{"formula": "clean (110) surface of molybdenum", "case": "reaction MoCl5 → MoCl4* + Cl* at a full inhibitor layer of benzenethiol (bound by PhSH → C6H5* + S* + ½ H2; 2.0 per nm²), 1.54 nm² cell, gas at 10 Pa", "xc": "transition-state theory on optB88-vdW//r2SCAN+rVV10", "remark": "not checked against measurements; an upper limit; other bonds change too; the inhibitors move aside, over an unknown barrier; with estimated vibrations", "log10 of net reaction events per site per second at 250 °C, disregarding competing reactions": 4.1, "log10 of net reaction events per site per second at 400 °C, disregarding competing reactions": 4.1, "log10 of net reaction events per site per second at 550 °C, disregarding competing reactions": 4.0}
{"formula": "a-SiO2 with a surface OH coverage of 4.1 per nm²", "case": "reaction O-[C3H9Si]* + HfCpCl3 → O-Hf(C5H5)Cl2* + [C3H9Si]Cl (HfCpCl3 = trichloro(cyclopentadienyl)hafnium) at a full inhibitor layer of (dimethylamino)trimethylsilane (bound by SiMe3(NMe2) + H* → SiC3H9* + C2H7N; 2.8 per nm²), less one molecule per cell,, 1.45 nm² cell, gas at 10 Pa", "xc": "transition-state theory on HSE06-D3(BJ)//r2SCAN+rVV10", "remark": "not checked against measurements; one patch of a glass that a learned potential made; the slab has a lower form; with estimated vibrations", "log10 of net reaction events per site per second at 150 °C, disregarding competing reactions": -16.7, "log10 of net reaction events per site per second at 250 °C, disregarding competing reactions": -13.9, "log10 of net reaction events per site per second at 350 °C, disregarding competing reactions": -11.9}
{"formula": "non-crystalline Si3N4 with 4.3 surface NH2 and 4.3 surface NH per square nanometer", "case": "reaction N-H* + HfCl4 → N-HfCl3* + HCl at a full inhibitor layer of hexafluoroacetylacetone (enol) (bound by Hhfac + NH2* → C5HO2F6* + NH3; 1.7 per nm²), less one molecule per cell,, 1.16 nm² cell, gas at 10 Pa", "xc": "transition-state theory on rev-vdW-DF2//r2SCAN+rVV10", "remark": "not checked against measurements; an unconfirmed saddle; its edge-sharing tetrahedra may be unusually reactive; one patch of a glass that a learned potential made; the slab has a lower form; with estimated vibrations", "log10 of net reaction events per site per second at 150 °C, disregarding competing reactions": -2.2, "log10 of net reaction events per site per second at 250 °C, disregarding competing reactions": 0.7, "log10 of net reaction events per site per second at 350 °C, disregarding competing reactions": 1.4}
{"formula": "a-HfO2 with a surface OH coverage of 6.7 per nm²", "case": "reaction O-[C5H13O2Si]* + Hf(OtBu)4 → O-Hf(OtBu)3* + [C5H13O2Si]OtBu* (Hf(OtBu)4 = tetrakis(tert-butoxo)hafnium) at a full inhibitor layer of trimethoxy(propyl)silane (bound by Si(nPr)(OMe)3 + H* → SiC5H13O2* + CH4O; 2.5 per nm²), 1.19 nm² cell, gas at 10 Pa", "xc": "transition-state theory on rev-vdW-DF2//r2SCAN+rVV10", "remark": "not checked against measurements; a higher saddle may lie on the way; an unconfirmed saddle; crowded by its periodic images; one patch of a glass that a learned potential made; other bonds change too; the product can fall back, so it assumes a further step that takes 1 s; with estimated vibrations", "log10 of net reaction events per site per second at 150 °C, disregarding competing reactions": -41.8, "log10 of net reaction events per site per second at 250 °C, disregarding competing reactions": -37.9, "log10 of net reaction events per site per second at 350 °C, disregarding competing reactions": -35.2}
{"formula": "a-TiO2 with a surface OH coverage of 4.1 per nm²", "case": "reaction O-H* + MoO2Cl2 → O-MoO2Cl* + HCl at a full inhibitor layer of butanethiol (bound by BuSH + OH* → C4H9S* + H2O; 2.7 per nm²), 1.46 nm² cell, gas at 10 Pa", "xc": "transition-state theory on optB88-vdW//r2SCAN+rVV10", "remark": "not checked against measurements; an unconfirmed saddle; one patch of a glass that a learned potential made; other bonds change too; the separated products may be too high; with estimated vibrations", "log10 of net reaction events per site per second at 250 °C, disregarding competing reactions": 4.1, "log10 of net reaction events per site per second at 400 °C, disregarding competing reactions": 3.4, "log10 of net reaction events per site per second at 550 °C, disregarding competing reactions": 2.7}
{"formula": "clean (110) surface of tungsten", "case": "reaction Mo(NtBu)2(NMe2)2 → Mo(NtBu)2(NMe2)* + NMe2* (Mo(NtBu)2(NMe2)2 = bis(tert-butylimido)bis(dimethylamido)molybdenum) at a full inhibitor layer of ethanol (bound by EtOH → C2H5O* + ½ H2; 6.7 per nm²), less one molecule per cell,, 1.48 nm² cell, gas at 10 Pa", "xc": "transition-state theory on optB88-vdW//r2SCAN+rVV10", "remark": "not checked against measurements; a product has no bond to the surface, and might desorb; its electronic state is in doubt; the product can fall back, so it assumes a further step that takes 1 s; the reference layer relaxed to a lower form; with estimated vibrations", "log10 of net reaction events per site per second at 150 °C, disregarding competing reactions": -30.3, "log10 of net reaction events per site per second at 250 °C, disregarding competing reactions": -25.8, "log10 of net reaction events per site per second at 350 °C, disregarding competing reactions": -23.7}
{"formula": "clean (0001) surface of ruthenium", "case": "reaction [C6H15O3Si]* + Ru(chd)(CO)3 → [C6H15O3Si]Ru(chd)(CO)2* + CO (Ru(chd)(CO)3 = tricarbonyl(1,3-cyclohexadiene)ruthenium) at a full inhibitor layer of trimethoxy(propyl)silane (bound by Si(nPr)(OMe)3 → SiC6H15O3* + ½ H2; 1.9 per nm²), 1.57 nm² cell, gas at 10 Pa", "xc": "transition-state theory on r2SCAN+rVV10", "remark": "not checked against measurements; with estimated vibrations", "log10 of net reaction events per site per second at 150 °C, disregarding competing reactions": -19.8, "log10 of net reaction events per site per second at 250 °C, disregarding competing reactions": -16.8, "log10 of net reaction events per site per second at 350 °C, disregarding competing reactions": -14.7}
{"formula": "bare TiN(100)", "case": "reaction [C4H7O]* + Ru(EtCp)2 → EtCp* + [C4H7O]Ru(EtCp)* (Ru(EtCp)2 = bis(ethylcyclopentadienyl)ruthenium) at a full inhibitor layer of butanal (bound by butanal → C4H7O* + ½ H2; 5.6 per nm²), 1.78 nm² cell, gas at 10 Pa", "xc": "transition-state theory on optB88-vdW//r2SCAN+rVV10", "remark": "not checked against measurements; a structure isn't fully relaxed; from a constrained structure, not a true saddle; the final products' energy is unknown; with estimated vibrations", "log10 of net reaction events per site per second at 150 °C, disregarding competing reactions": -81.2, "log10 of net reaction events per site per second at 250 °C, disregarding competing reactions": -65.9, "log10 of net reaction events per site per second at 350 °C, disregarding competing reactions": -55.4}
{"formula": "a-Al2O3 with a surface OH coverage of 7.2 per nm²", "case": "reaction O-H* + MoCl5 → O-MoCl4* + HCl at a full inhibitor layer of phenol (bound by phenol + OH* → C6H5O* + H2O; 3.6 per nm²), 1.11 nm² cell, gas at 10 Pa", "xc": "transition-state theory on rev-vdW-DF2//r2SCAN+rVV10", "remark": "not checked against measurements; from a constrained structure, not a true saddle; one patch of a glass that a learned potential made; the slab has a lower form; with estimated vibrations", "log10 of net reaction events per site per second at 250 °C, disregarding competing reactions": -18.9, "log10 of net reaction events per site per second at 400 °C, disregarding competing reactions": -15.2, "log10 of net reaction events per site per second at 550 °C, disregarding competing reactions": -12.9}
{"formula": "clean (111) surface of copper", "case": "reaction Ru(EtCp)2 → C14H17Ru* + H* (by C-H scission; Ru(EtCp)2 = bis(ethylcyclopentadienyl)ruthenium) at a full inhibitor layer of ethanethiol (bound by EtSH → C2H5S* + ½ H2; 6.1 per nm²), less one molecule per cell,, 1.48 nm² cell, gas at 10 Pa", "xc": "transition-state theory on rev-vdW-DF2//r2SCAN+rVV10", "remark": "not checked against measurements; assumes that the H is carried off; with estimated vibrations", "log10 of net reaction events per site per second at 150 °C, disregarding competing reactions": -11.0, "log10 of net reaction events per site per second at 250 °C, disregarding competing reactions": -9.0, "log10 of net reaction events per site per second at 350 °C, disregarding competing reactions": -7.6}
{"formula": "amorphous WO3 with 4.1 × 10¹⁴ OH/cm² (model of W native oxide)", "case": "reaction O-[C3H9Si]* + MoO2Cl2 → O-MoOCl2(O[C3H9Si])* at a full inhibitor layer of (dimethylamino)trimethylsilane (bound by SiMe3(NMe2) + H* → SiC3H9* + C2H7N; 2.7 per nm²), less one molecule per cell,, 1.46 nm² cell, gas at 10 Pa", "xc": "transition-state theory on optB88-vdW//r2SCAN+rVV10", "remark": "not checked against measurements; one patch of a glass that a learned potential made; the product can fall back, so it assumes a further step that takes 1 s; with estimated vibrations", "log10 of net reaction events per site per second at 250 °C, disregarding competing reactions": -8.9, "log10 of net reaction events per site per second at 400 °C, disregarding competing reactions": -9.2, "log10 of net reaction events per site per second at 550 °C, disregarding competing reactions": -10.2}
{"formula": "(0001) surface of wurtzite CoO bearing 5.7 bridging OH groups per square nanometre, representing cobalt native oxide", "case": "reaction [C4H9S]* + Ru(EtCp)2 → EtCp* + [C4H9S]Ru(EtCp) (Ru(EtCp)2 = bis(ethylcyclopentadienyl)ruthenium) at a full inhibitor layer of butanethiol (bound by BuSH + OH* → C4H9S* + H2O; 5.7 per nm²), 1.40 nm² cell, gas at 10 Pa", "xc": "transition-state theory on optB88-vdW//r2SCAN+rVV10", "remark": "not checked against measurements; a structure isn't fully relaxed; from a constrained structure, not a true saddle; the final products' energy is unknown; this method nearly closes the oxide's gap; with estimated vibrations", "log10 of net reaction events per site per second at 150 °C, disregarding competing reactions": -110.3, "log10 of net reaction events per site per second at 250 °C, disregarding competing reactions": -89.4, "log10 of net reaction events per site per second at 350 °C, disregarding competing reactions": -75.3}